First-principles data

## KUS2 (space group R-3m, rhombohedral)
r2SCAN results
remark: the magnetic order is undecided
total magnetic moment per atom: 0.75 Bohr magnetons per atom

## Al4V2O11 (space group P321, trigonal)
r²SCAN+D4 results
formation energy per atom: -2.93 eV per atom

## magnesium ditelluride (space group Pnnm, orthorhombic), temperature: 300
r2SCAN results
phonon thermal conductivity κph in the direction where it is highest, from the Boltzmann equation with r2SCAN at 300 K: 5.02 W m-1 K-1
average LTC at 300 K excluding isotope scattering, from r2SCAN Boltzmann transport calculations: 3.60 W m-1 K-1
τ_4ph⁻¹/τ_tot⁻¹ for heat-carrying modes (r2SCAN-BTE, T = 300 K): 16.1 %
mean free path above which phonons carry half of the heat at 300 K (Boltzmann transport, r²SCAN): 20.6 nm
κ_lat along the a axis at 300 K from the phonon Boltzmann equation in r2SCAN: 2.90 W m-1 K-1
κL along b at 300 K (r2SCAN, phonon BTE): 2.60 W m-1 K-1

## ZnBeTe2 (space group I-42d, tetragonal)
G0W0 from r²SCAN (with r²SCAN's spin-orbit coupling added) results
computed smallest direct gap from G0W0 with spin-orbit coupling: 2.95 eV
computed direct QP gap minus fundamental QP gap (G_0W_0, SOC included): 0.04 eV

## Ba3Pd2Cu2 (space group R-3m)
r²SCAN+rVV10 results
shear modulus G: 9 GPa
Young modulus: 23 GPa

## LuVO3 (space group Pnma)
r²SCAN+U results
V/N: 10.9 Å³ per atom

## Re2SiP2 (space group P-4c2, tetragonal)
r2SCAN results
V/N: 14.1 Å³ per atom

## V3W6Mo2 (space group C2/m, monoclinic), (311) face
r2SCAN results
surface energy per unit area: 3.32 J/m²

## diantimony pentasulfide (space group P21, monoclinic)
r²SCAN+rVV10 results
mass per unit volume: 3.53 g cm⁻³
energy above the convex hull of competing phases: 74 meV/atom
E_coh: 3.15 eV per atom
measured: Sb2S5 (amorphous): density 4.12 g/cm³

## Ag2MgSnTe4 (space group I-4), temperature: 300
r2SCAN results
phonon thermal conductivity κph in the direction where it is highest, from the Boltzmann equation with r2SCAN at 300 K: 1.37 W m-1 K-1
average LTC at 300 K excluding isotope scattering, from r2SCAN Boltzmann transport calculations: 1.29 W m-1 K-1
τ_4ph⁻¹/τ_tot⁻¹ for heat-carrying modes (r2SCAN-BTE, T = 300 K): 27.1 %
mean free path above which phonons carry half of the heat at 300 K (Boltzmann transport, r²SCAN): 82.4 nm
κ_lat along the a axis at 300 K from the phonon Boltzmann equation in r2SCAN: 1.25 W m-1 K-1
κL along b at 300 K (r2SCAN, phonon BTE): 1.25 W m-1 K-1

## baria (space group P63/mmc, hexagonal), carriers: electrons
PBEsol, with HSE06's band energies results
share of electron resistivity from LA and TA phonon scattering (nearest 5%): 0.00 %
electron density-of-states effective mass (HSE06): 0.42 m₀

## Pt2TiO6 (space group Pnnm, orthorhombic)
r²SCAN+U results
lattice thermal conductivity along the a axis at 300 K from the Boltzmann transport equation with r2SCAN+U: 13.78 W m-1 K-1
b-axis κL at 300 K from the phonon BTE with r2SCAN+U: 16.80 W m-1 K-1
r²SCAN+U Boltzmann transport lattice thermal conductivity κ_lat along [001] at 300 K: 41.28 W m-1 K-1
r2SCAN+U Boltzmann-transport lattice thermal conductivity κl along the highest-κ direction at 300 K: 41.28 W m-1 K-1
MFP above which phonons contribute half of κL at 300 K from the Boltzmann transport equation with r²SCAN+U: 72.3 nm
average lattice thermal conductivity of the isotopically pure crystal at 300 K (BTE, r2SCAN+U): 24.13 W m-1 K-1

## Mg2AgB3 (space group Cmcm, orthorhombic), (190) face
r2SCAN results
surface energy per unit area: 1.24 J/m²

## Ca2SiSe4 (space group Pnma, orthorhombic)
HSEsol results
computed bandgap: 3.41 eV

## CoAl(BO3)2 (space group R-3), temperature: 300
HSE06 results
lattice thermal cond. κ_latt ∥ c (T = 300 K, HSE06, Boltzmann eq.): 39.82 W m-1 K-1

## BaInNb2O6 (space group Fm-3m), (110) surface
r2SCAN results
surface energy per unit area: 0.91 J/m²